Mg2H2GeO5 in Imm2 was studied in TPSS, where its hole conductivity effective mass (directional harmonic mean) equals 5.927 m_e.

Within r²SCAN+rVV10, In$_{2}$N$_{5}$Sc$_{2}$Y in No. 8 (+2% biaxial strain in the (001) plane) is found to have a hole conductivity effective mass (directional harmonic mean) of 0.751 m_e.

Al$_{2}$LaO$_{6}$Y in No. 121 (-3% biaxial strain in the (001) plane, other dimensions held) was studied in DFT-PBEsol (remark: doubtful), where its hole conductivity effective mass (directional harmonic mean) equals 0.937 m_e.

InGa2Al3N6 in P3m1 was studied in DFT-r2SCAN, where its hole conductivity effective mass (directional harmonic mean) equals 0.791 m_e.

Within DFT-PBEsol, ordered Si$_{0.5}$Ge$_{2.5}$N$_{4}$ in No. 6 (-1.5% biaxial strain in the (001) plane) (remark: doubtful) is found to have a hole conductivity effective mass (directional harmonic mean) of 3.436 m_e.

ordered Ge$_{0.25}$Si$_{0.75}$ in No. 8 (+2% uniaxial strain along [001], other dimensions held) was studied in GFN1-xTB (tight binding), where its hole conductivity effective mass (directional harmonic mean) equals 0.404 m_e, its strain energy per atom equals 3.190 meV per atom and its uniaxial normal stress (compression negative) equals 2.075 GPa.

AlH$_{3}$O$_{3}$ in No. 19 (+2% biaxial strain in the (001) plane, other dimensions held) was studied in DFT (LDA) (remark: doubtful), where its hole conductivity effective mass (directional harmonic mean) equals 4.243 m_e.

Within GLLB-SC, AlGaO$_{3}$ in No. 8 is found to have a hole conductivity effective mass (directional harmonic mean) of 5.121 m_e.